Calculated properties

| Compound | Case | Functional | Remark | Spin moment change Δms of the FM slab on coating [μB per molecule] |
|---|---|---|---|---|
| bare Ni(111) surface | ordered monolayer of the phosphonic acid C12H27O3P (R-PO(OH)2 → RPO3* + H2, R = dodecyl), grafting density 3.21 molecules/nm², 1 per simulation cell | rev-vdW-DF2 | not checked against measurements; uncertain by about 0.2 μB | 0.4 |
| bare Co(0001) surface | ordered monolayer of the amine C10H6F17N (R-NH2 → RNH2*, R = 1H,1H,2H,2H-perfluorodecyl), grafting density 2.72 molecules/nm², 1 per simulation cell | BEEF-vdW on rev-vdW-DF2 geometries | not checked against measurements; uncertain by about 0.2 μB | -0.2 |